First-principles data

Formula	Case	Functional	Remark	Result
amorphous Si3N4 functionalized with fluorine at 4.3 atoms/nm² and NH at 4.3 groups/nm²	reaction aniline → NHPh* + H* (by N-H scission, opening one of the surface's Si-N bonds), 1.16 nm² cell, gas at 10 Pa	transition-state theory on optB88-vdW//r2SCAN+rVV10	r2SCAN+rVV10 missed its lab check on sticking probabilities; its edge-sharing tetrahedra may be unusually reactive; one patch of a glass that a learned potential made; the product can fall back, so it assumes a further step that takes 1 s; the slab has a lower form	log10 of the site-normalized net reaction rate in s⁻¹ at 150 °C, with competing channels neglected -4.0; log10 of the site-normalized net reaction rate in s⁻¹ at 250 °C, with competing channels neglected -3.6; log10 of the site-normalized net reaction rate in s⁻¹ at 350 °C, with competing channels neglected -4.3; log10 of the site-normalized net reaction rate in s⁻¹ at 450 °C, with competing channels neglected -5.6
amorphous SiO2 with 4.1×10¹⁴ OH/cm²	reaction O-H* + RuCp2 → O-Ru(C5H5)* + CpH (RuCp2 = bis(cyclopentadienyl)ruthenium), 1.45 nm² cell, gas at 10 Pa	transition-state theory on optB88-vdW//r2SCAN+rVV10	r2SCAN+rVV10 missed its lab check on sticking probabilities; includes a surface proton's move; one patch of a glass that a learned potential made; the adsorbed and transition states count from slightly different forms of the surface; the reference surface relaxed to a lower form; the slab has a lower form	log10 of the site-normalized net reaction rate in s⁻¹ at 150 °C, with competing channels neglected -10.5; log10 of the site-normalized net reaction rate in s⁻¹ at 250 °C, with competing channels neglected -7.4; log10 of the site-normalized net reaction rate in s⁻¹ at 350 °C, with competing channels neglected -5.5; log10 of the site-normalized net reaction rate in s⁻¹ at 450 °C, with competing channels neglected -4.2
clean tungsten (110) surface	reaction [C5H7O2]* + Mo(NtBu)2(NMe2)2 → NMe2* + [C5H7O2]Mo(NtBu)2(NMe2)* (Mo(NtBu)2(NMe2)2 = bis(tert-butylimido)bis(dimethylamido)molybdenum) at a full inhibitor layer of acetylacetone (enol) (bound by Hacac → C5H7O2* + ½ H2; 2.7 per nm²), less one molecule per cell,, 1.48 nm² cell, gas at 10 Pa	transition-state theory on optB88-vdW//r2SCAN+rVV10	not checked against measurements; from a constrained structure, not a true saddle; with estimated vibrations	log10 of the site-normalized net reaction rate in s⁻¹ at 150 °C, with competing channels neglected -24.1; log10 of the site-normalized net reaction rate in s⁻¹ at 250 °C, with competing channels neglected -20.7; log10 of the site-normalized net reaction rate in s⁻¹ at 350 °C, with competing channels neglected -18.4
amorphous HfO2 with 6.7×10¹⁴ OH/cm²	reaction MoO2Cl2 → MoO2Cl* + Cl* at a full inhibitor layer of trimethoxy(propyl)silane (bound by Si(nPr)(OMe)3 + H* → SiC5H13O2* + CH4O; 2.5 per nm²), less one molecule per cell,, 1.19 nm² cell, gas at 10 Pa	transition-state theory on r2SCAN+rVV10	not checked against measurements; from a constrained structure, not a true saddle; one patch of a glass that a learned potential made; the product can fall back, so it assumes a further step that takes 1 s; with estimated vibrations	log10 of the site-normalized net reaction rate in s⁻¹ at 250 °C, with competing channels neglected -1.6; log10 of the site-normalized net reaction rate in s⁻¹ at 400 °C, with competing channels neglected -3.0; log10 of the site-normalized net reaction rate in s⁻¹ at 550 °C, with competing channels neglected -4.9